{"formula": "Rh(CH2CHCH)(CO)2 on Al/Rh-terminated RhAl(110)", "xc": "rev-vdW-DF2", "remark": "this method missed its lab check", "ΔEf [Rh(s), CH4(g), H2O(g), H2(g) reference] [eV]": 5.26}
{"formula": "Ir", "sg": "Fm-3m", "case": "lattice vacancy (VIr), bigger simulation cell, 256 atomic sites", "xc": "RPBE", "remark": "the same calculation in r2SCAN missed its lab check on diffusion in compounds, but not in pure metals", "formation energy [eV]": 1.53}